Relaxed structures from a DFT study of tricarbonyl(1,3-cyclohexadiene)ruthenium adsorbed on Mo(110), with half a layer of O in threefold hollows (2×1)

They can include metastable forms and reference structures, such as a clean host or a free molecule. Learned potentials proposed many of the starting structures, and made any amorphous part.

A slab (C9H8Mo64O11Ru), relaxed in r2SCAN+rVV10 with the first 32 atoms held:
93
Lattice="10.8912 0 0 -3.6304 10.2683 0 0 0 29" pbc="T T F"
Mo 0.908 1.284 5
Mo 3.63 1.284 5
Mo 6.353 1.284 5
Mo 9.076 1.284 5
Mo 0 3.851 5
Mo 2.723 3.851 5
Mo 5.446 3.851 5
Mo 8.168 3.851 5
Mo -0.908 6.418 5
Mo 1.815 6.418 5
Mo 4.538 6.418 5
Mo 7.261 6.418 5
Mo -1.815 8.985 5
Mo 0.908 8.985 5
Mo 3.63 8.985 5
Mo 6.353 8.985 5
Mo 0 0 7.223
Mo 2.723 0 7.223
Mo 5.446 0 7.223
Mo 8.168 0 7.223
Mo -0.908 2.567 7.223
Mo 1.815 2.567 7.223
Mo 4.538 2.567 7.223
Mo 7.261 2.567 7.223
Mo -1.815 5.134 7.223
Mo 0.908 5.134 7.223
Mo 3.63 5.134 7.223
Mo 6.353 5.134 7.223
Mo -2.723 7.701 7.223
Mo 0 7.701 7.223
Mo 2.723 7.701 7.223
Mo 5.446 7.701 7.223
Mo 3.627 1.288 9.431
Mo 9.074 1.283 9.406
Mo 8.17 3.838 9.399
Mo 7.268 6.429 9.398
Mo 4.562 6.455 9.442
Mo 6.353 8.996 9.394
Mo 0.882 1.265 9.454
Mo 6.348 1.296 9.489
Mo -0.001 3.834 9.493
Mo 2.724 3.85 9.458
Mo 5.447 3.869 9.504
Mo -0.915 6.392 9.478
Mo 1.814 6.418 9.474
Mo -1.818 8.976 9.482
Mo 0.915 8.983 9.451
Mo 3.642 8.99 9.478
Mo 5.354 0.101 11.614
Mo 1.874 2.507 11.621
Mo 9.938 2.675 11.646
Mo 6.441 5.052 11.645
Mo 5.512 7.641 11.626
Mo -0.893 10.2 11.618
Mo 10.82 0.105 11.656
Mo 7.312 2.512 11.659
Mo 3.614 5.212 11.685
Mo 9.024 5.223 11.653
Mo 0.012 7.675 11.687
Mo 2.686 7.727 11.738
Mo 8.1 7.78 11.653
Mo 4.587 10.191 11.652
Mo 4.49 2.519 11.762
Mo 1.021 5.141 11.842
O 6.821 0.863 12.797
O 0.393 1.709 12.805
O 5.156 6.032 12.815
O -1.477 6.856 12.844
O 4.161 8.586 12.836
O -2.29 9.425 12.804
O 5.949 3.437 12.85
O -0.596 4.255 12.859
C 2.723 3.947 13.152
C 1.374 6.766 13.259
O 3.106 2.701 13.409
O 1.206 8.045 13.47
Ru 2.261 5.404 14.402
H 4.99 5.052 14.872
H 4.135 7.446 14.861
C 0.754 4.681 15.271
C 4.158 5.341 15.501
C 3.676 6.699 15.499
O -0.127 4.248 15.86
H 3.61 3.353 16.042
H 1.977 7.88 16.015
C 3.387 4.403 16.2
C 2.476 6.931 16.183
C 2.699 4.772 17.486
C 2.136 6.206 17.458
H 1.054 6.197 17.598
H 1.912 4.051 17.711
H 3.439 4.671 18.289
H 2.542 6.789 18.293

A slab (C9H8Mo64O11Ru), relaxed in rev-vdW-DF2 with the first 32 atoms held:
93
Lattice="10.9054 0 0 -3.6351 10.2817 0 0 0 29.0377" pbc="T T F"
Mo 0.909 1.286 5.007
Mo 3.635 1.286 5.007
Mo 6.361 1.286 5.007
Mo 9.088 1.286 5.007
Mo 0 3.856 5.007
Mo 2.727 3.856 5.007
Mo 5.453 3.856 5.007
Mo 8.179 3.856 5.007
Mo -0.909 6.426 5.007
Mo 1.817 6.426 5.007
Mo 4.544 6.426 5.007
Mo 7.27 6.426 5.007
Mo -1.817 8.997 5.007
Mo 0.909 8.997 5.007
Mo 3.635 8.997 5.007
Mo 6.361 8.997 5.007
Mo 0 0 7.232
Mo 2.727 0 7.232
Mo 5.453 0 7.232
Mo 8.179 0 7.232
Mo -0.909 2.57 7.232
Mo 1.817 2.57 7.232
Mo 4.544 2.57 7.232
Mo 7.27 2.57 7.232
Mo -1.817 5.141 7.232
Mo 0.909 5.141 7.232
Mo 3.635 5.141 7.232
Mo 6.361 5.141 7.232
Mo -2.727 7.711 7.232
Mo 0 7.711 7.232
Mo 2.727 7.711 7.232
Mo 5.453 7.711 7.232
Mo 3.631 1.291 9.444
Mo 9.086 1.285 9.415
Mo 8.181 3.843 9.409
Mo 7.278 6.437 9.407
Mo 6.361 9.008 9.402
Mo 0.883 1.266 9.463
Mo 6.356 1.299 9.502
Mo 0.003 3.839 9.506
Mo 2.726 3.855 9.47
Mo 5.452 3.874 9.517
Mo -0.914 6.399 9.488
Mo 1.815 6.426 9.491
Mo 4.564 6.463 9.454
Mo -1.819 8.986 9.494
Mo 0.917 8.995 9.462
Mo 3.646 9.002 9.488
Mo 5.366 0.1 11.633
Mo 1.871 2.505 11.637
Mo 5.516 7.65 11.637
Mo -0.892 10.213 11.63
Mo 10.836 0.099 11.665
Mo 7.323 2.515 11.672
Mo 9.953 2.676 11.657
Mo 6.451 5.06 11.655
Mo 3.627 5.215 11.705
Mo 9.042 5.227 11.663
Mo 0.007 7.683 11.703
Mo 8.11 7.787 11.665
Mo 4.591 10.206 11.662
Mo 4.499 2.532 11.775
Mo 2.687 7.75 11.752
Mo 1.022 5.151 11.868
O 6.838 0.864 12.821
O 0.384 1.706 12.828
O 5.169 6.039 12.838
O -2.3 9.436 12.825
O 5.972 3.441 12.874
O -0.599 4.257 12.882
O -1.486 6.86 12.868
O 4.18 8.598 12.859
C 2.723 3.946 13.171
C 1.38 6.782 13.281
O 3.111 2.691 13.426
O 1.197 8.065 13.497
Ru 2.268 5.412 14.427
H 5.02 5.07 14.903
H 4.144 7.476 14.898
C 0.745 4.69 15.294
C 4.173 5.355 15.528
C 3.682 6.713 15.528
O -0.142 4.255 15.889
H 1.963 7.885 16.049
H 3.624 3.35 16.059
C 3.397 4.408 16.222
C 2.473 6.932 16.216
C 2.712 4.768 17.518
C 2.149 6.207 17.499
H 1.919 4.041 17.743
H 1.061 6.201 17.658
H 3.459 4.66 18.324
H 2.572 6.794 18.333

A slab (C9H8Mo64O11Ru), relaxed in vdW-DF2 with the first 32 atoms held:
93
Lattice="11.1831 0 0 -3.7277 10.5435 0 0 0 29.7772" pbc="T T F"
Mo 0.932 1.318 5.134
Mo 3.727 1.318 5.134
Mo 6.523 1.318 5.134
Mo 9.319 1.318 5.134
Mo 0 3.954 5.134
Mo 2.796 3.954 5.134
Mo 5.592 3.954 5.134
Mo 8.387 3.954 5.134
Mo -0.932 6.59 5.134
Mo 1.864 6.59 5.134
Mo 4.66 6.59 5.134
Mo 7.456 6.59 5.134
Mo -1.864 9.226 5.134
Mo 0.932 9.226 5.134
Mo 3.727 9.226 5.134
Mo 6.523 9.226 5.134
Mo 0 0 7.417
Mo 2.796 0 7.417
Mo 5.592 0 7.417
Mo 8.387 0 7.417
Mo -0.932 2.636 7.417
Mo 1.864 2.636 7.417
Mo 4.66 2.636 7.417
Mo 7.456 2.636 7.417
Mo -1.864 5.272 7.417
Mo 0.932 5.272 7.417
Mo 3.727 5.272 7.417
Mo 6.523 5.272 7.417
Mo -2.796 7.907 7.417
Mo 0 7.907 7.417
Mo 2.796 7.907 7.417
Mo 5.592 7.907 7.417
Mo 8.389 3.94 9.643
Mo 7.465 6.6 9.648
Mo 6.531 9.239 9.641
Mo 0.904 1.305 9.717
Mo 3.717 1.321 9.692
Mo 6.515 1.333 9.744
Mo 9.314 1.315 9.653
Mo -0.014 3.938 9.737
Mo 2.801 3.959 9.719
Mo -0.925 6.573 9.744
Mo 1.86 6.586 9.73
Mo 4.704 6.631 9.672
Mo -1.864 9.214 9.739
Mo 0.954 9.214 9.723
Mo 3.755 9.229 9.734
Mo 5.592 3.967 9.761
Mo 5.49 0.124 11.936
Mo 10.169 2.716 11.949
Mo 6.622 5.173 11.947
Mo 5.68 7.864 11.934
Mo -0.895 10.478 11.946
Mo 11.096 0.1 11.963
Mo 1.917 2.585 11.956
Mo 7.512 2.568 11.966
Mo 3.692 5.441 11.997
Mo 9.245 5.351 11.951
Mo 0.06 7.916 12.015
Mo 8.303 7.99 11.954
Mo 4.727 10.442 11.964
Mo 4.568 2.569 12.089
Mo 1.022 5.197 12.101
Mo 2.705 7.821 12.155
O 7.014 0.873 13.118
O 0.385 1.743 13.136
O 5.321 6.209 13.131
O -1.511 7.002 13.119
O -2.357 9.675 13.121
O 6.081 3.522 13.154
O -0.618 4.345 13.16
O 4.267 8.809 13.162
C 2.71 4.31 13.524
O 3.125 3.056 13.773
C 1.462 7.626 13.949
O 0.582 8.376 14.378
Ru 2.277 5.866 14.791
H 5.039 5.078 15.291
H 4.545 7.567 15.365
C 0.558 5.399 15.58
C 4.246 5.462 15.917
C 3.967 6.874 15.961
O -0.419 5.131 16.131
H 3.402 3.547 16.382
C 3.334 4.612 16.577
H 2.49 8.305 16.572
C 2.819 7.277 16.678
C 2.664 5.023 17.877
C 2.38 6.555 17.941
H 1.744 4.453 18.018
H 1.32 6.743 18.125
H 3.331 4.731 18.698
H 2.919 7 18.787

A slab (Mo64O8), relaxed in vdW-DF2 with the first 32 atoms held:
72
Lattice="11.1831 0 0 -3.7277 10.5435 0 0 0 29.7772" pbc="T T F"
Mo 0.932 1.318 5.134
Mo 3.727 1.318 5.134
Mo 6.523 1.318 5.134
Mo 9.319 1.318 5.134
Mo 0 3.954 5.134
Mo 2.796 3.954 5.134
Mo 5.592 3.954 5.134
Mo 8.387 3.954 5.134
Mo -0.932 6.59 5.134
Mo 1.864 6.59 5.134
Mo 4.66 6.59 5.134
Mo 7.456 6.59 5.134
Mo -1.864 9.226 5.134
Mo 0.932 9.226 5.134
Mo 3.727 9.226 5.134
Mo 6.523 9.226 5.134
Mo 0 0 7.417
Mo 2.796 0 7.417
Mo 5.592 0 7.417
Mo 8.387 0 7.417
Mo -0.932 2.636 7.417
Mo 1.864 2.636 7.417
Mo 4.66 2.636 7.417
Mo 7.456 2.636 7.417
Mo -1.864 5.272 7.417
Mo 0.932 5.272 7.417
Mo 3.727 5.272 7.417
Mo 6.523 5.272 7.417
Mo -2.796 7.907 7.417
Mo 0 7.907 7.417
Mo 2.796 7.907 7.417
Mo 5.592 7.907 7.417
Mo 0.917 1.32 9.738
Mo 3.727 1.317 9.686
Mo 6.539 1.316 9.738
Mo 9.319 1.318 9.675
Mo -0.017 3.955 9.74
Mo 2.797 3.954 9.69
Mo 5.608 3.951 9.741
Mo 8.388 3.954 9.674
Mo -0.947 6.592 9.738
Mo 1.863 6.589 9.686
Mo 4.675 6.588 9.738
Mo 7.455 6.589 9.675
Mo -1.88 9.227 9.74
Mo 0.933 9.226 9.69
Mo 3.745 9.223 9.741
Mo 6.524 9.226 9.674
Mo 5.501 0.053 11.956
Mo 11.101 0.079 11.99
Mo 1.954 2.591 11.958
Mo 7.537 2.558 11.99
Mo 4.576 2.67 11.966
Mo 10.171 2.715 11.99
Mo 1.017 5.228 11.964
Mo 6.605 5.191 11.992
Mo 3.638 5.324 11.956
Mo 9.239 5.351 11.99
Mo 5.671 7.829 11.989
Mo 0.089 7.864 11.958
Mo 2.711 7.943 11.966
Mo 8.306 7.987 11.991
Mo -0.847 10.5 11.964
Mo 4.741 10.462 11.992
O 6.987 0.88 13.12
O 0.474 1.756 13.12
O 6.045 3.515 13.123
O -0.456 4.392 13.123
O 5.123 6.152 13.121
O -1.39 7.029 13.12
O 4.179 8.786 13.123
O -2.323 9.663 13.124
